Computed values

| Formula | Case | Method | Remark | Average length of the stretching bonds [Å] |
|---|---|---|---|---|
| Si(100)-(2×1) with 0.5 ML OH and 0.5 ML H (one of each on every dimer, OH all on one side of the row) | band of the antisymmetric Hf-Cl stretch of Cl bonded to Hf (one mode per cell) at the reacting site after the step O-H* + HfCl4 → O-HfCl3* + HCl, cell area 1.2 nm² | DFT-PBEsol | the product may have lower forms | 2.338 |
| amorphous SiO2 with 4.1 OH per nm² | band of the antisymmetric C-H stretch of CH2 bonded to two C (mixed with the antisymmetric C-H stretch of CH2 bonded to C and Si; one mode per cell) at the reacting site after the step O-H* + Si(nPr)Cl3 → O-Si(nPr)Cl2* + HCl, 1.5 nm² cell | rev-vdW-DF2 | one small patch, and a learned potential made the glass; the product may have lower forms | 1.105 |